formula & symmetry & case & functional & remark & result & experiment \\
\hline
orthorhombic HfZrTi$_2$O$_8$ & No. 21 & - & r2SCAN & doubtful & hole conductivity effective mass (directional harmonic mean) 2.624 m_0 & - \\
tetragonal Pb$_2$TiHfO$_6$ & No. 123 & - & mBJ & - & hole conductivity effective mass (directional harmonic mean) 0.547 m_0 & - \\
Al7As4Sb3 & R3m & +0.5% biaxial strain in the (0001) plane & LDA & - & hole conductivity effective mass (directional harmonic mean) 0.269 m_0; elastic strain energy 0.551 meV per atom; average of the two in-plane principal stresses (tension taken as positive) 0.703 GPa & - \\
rhombohedral Mg$_2$SnGeO$_6$ & No. 146 & - & PBE & - & hole conductivity effective mass (directional harmonic mean) 1.937 m_0 & - \\
HfF2I2 & Cmmm & at 1 GPa & LDA & - & hole conductivity effective mass (directional harmonic mean) 0.642 m_0 & - \\
In2CH2 & I-4m2 & - & r2SCAN & - & hole conductivity effective mass (directional harmonic mean) 0.320 m_0 & - \\
orthorhombic Pb$_2$ScVO$_6$ & No. 38 & in the Pb$_2$ScNbO$_6$ lattice & LDA+U & - & hole conductivity effective mass (directional harmonic mean) 0.579 m_0 & - \\
beta-tridymite silica & - & +0.75% [0001]/[1$\bar{1}$00] shear strain & PBE & doubtful & hole conductivity effective mass (directional harmonic mean) 1.502 m_0 & - \\
orthorhombic GeTiO$_4$ & No. 65 & in the GeSiO$_4$ lattice & PW91 & - & hole conductivity effective mass (directional harmonic mean) 1.444 m_0 & - \\
10H-silicon carbide & No. 156 & under an applied pressure of 15 GPa & r2SCAN & - & hole conductivity effective mass (directional harmonic mean) 0.641 m_0 & SiC (phase not stated) at ambient pressure: hole mass 1 m_e \\
trigonal ScInGaN$_3$ & No. 156 & -2.4% (10$\bar{1}$0) biaxial strain, out-of-plane dimension fixed & PBEsol & doubtful & hole conductivity effective mass (directional harmonic mean) 0.659 m_0 & - \\
LiNbO3-type magnesium metasilicate & - & - & r2SCAN & - & hole conductivity effective mass (directional harmonic mean) 1.832 m_0 & - \\
trigonal HfZrS$_3$Se & No. 156 & +2% strain along [0001], no Poisson relaxation & PBE+D3(BJ) & - & hole conductivity effective mass (directional harmonic mean) 0.292 m_0; elastic strain energy 0.989 meV per atom; stress along the uniaxial loading direction (positive for tension) 0.766 GPa & - \\
tetragonal SrCaSn$_2$O$_6$ & No. 123 & - & r2SCAN & doubtful & hole conductivity effective mass (directional harmonic mean) 1.046 m_0 & - \\
monoclinic MnNiP$_2$S$_6$ & No. 5 & - & PBEsol & doubtful: the gap is so narrow that the bands may be inverted & hole conductivity effective mass (directional harmonic mean) 0.700 m_0 & - \\
trigonal Mg$_5$ZnO$_6$ & No. 157 & +3% (10$\bar{1}$0) biaxial strain, out-of-plane dimension fixed & r2SCAN & doubtful & hole conductivity effective mass (directional harmonic mean) 1.339 m_0 & - \\
Sc2GaAlO6 & Cm & - & LDA & doubtful & hole conductivity effective mass (directional harmonic mean) 1.761 m_0 & - \\
tetragonal MgSnZn$_2$O$_4$ & No. 111 & - & PBE & doubtful & hole conductivity effective mass (directional harmonic mean) 1.730 m_0 & - \\
monoclinic ScAl$_3$N$_4$ & No. 8 & - & LAK & - & hole conductivity effective mass (directional harmonic mean) 2.820 m_0 & - \\
AlBN2 & P-6m2 & at 4 GPa & LDA (VWN) & - & hole conductivity effective mass (directional harmonic mean) 1.812 m_0 & - \\
Ge2InNbO6 & Amm2 & - & AM05 & - & hole conductivity effective mass (directional harmonic mean) 0.985 m_0 & - \\
Al2LuO6Y & #155 & - & PBE & - & hole conductivity effective mass (directional harmonic mean) 0.914 m_0 & - \\
gallium phosphide (GaP) & - & - & WC & - & hole conductivity effective mass (directional harmonic mean) 0.204 m_0 & hole mass 0.6 m_e (weighted average) \\
monoclinic InGaAlP$_3$ & No. 8 & under an applied pressure of 2 GPa & PBE & - & hole conductivity effective mass (directional harmonic mean) 0.262 m_0 & - \\
orthorhombic Rb$_2$YTe$_2$F & No. 65 & - & PBEsol & - & hole conductivity effective mass (directional harmonic mean) 0.510 m_0 & - \\
Al3P3N8 & R-3m & - & PBE & doubtful & hole conductivity effective mass (directional harmonic mean) 0.700 m_0 & - \\
In5AlP4As2 & Cm & - & PBEsol & - & hole conductivity effective mass (directional harmonic mean) 0.120 m_0; Voigt–Reuss–Hill shear modulus 32.28 GPa; E$_{Hill}$ 83.25 GPa; Poisson's ratio ν$_H$ in the Hill approximation 0.289; Vickers hardness H$_V$ from an empirical formula 4.874 GPa & - \\
SnSrTi2O6 & P4/mmm & - & LDA (VWN) & doubtful & hole conductivity effective mass (directional harmonic mean) 0.842 m_0 & - \\
Na4Br3Cl & Pm-3m & at 1.5 GPa & BLYP & - & hole conductivity effective mass (directional harmonic mean) 1.091 m_0 & - \\
orthorhombic tantalum(V) nitride (Ta$_3$N$_5$) & No. 44 & -1.5% biaxial strain parallel to (001) & LDA & - & hole conductivity effective mass (directional harmonic mean) 0.433 m_0; elastic strain energy 9.524 meV per atom; average of the two in-plane principal stresses (tension taken as positive) -9.059 GPa & - \\
hexagonal ZrSiC$_2$ & No. 186 & -1% biaxial strain parallel to (0001) & PBEsol & - & hole conductivity effective mass (directional harmonic mean) 0.632 m_0; elastic strain energy 2.855 meV per atom; average of the two in-plane principal stresses (tension taken as positive) -3.426 GPa & - \\
MgCd4S5 & I-4m2 & - & PBEsol & - & hole conductivity effective mass (directional harmonic mean) 0.371 m_0 & - \\